Computed values

## PdPtAuZn (space group I4/mmm, tetragonal)
DFT (LDA) results
remark: doubtful: it includes the strain energy of another functional's geometry
ΔE$_{mix}$ vs. P4/mmm Pd$_2$AuZn and P4/mmm Pt$_2$AuZn: -4.914 meV/atom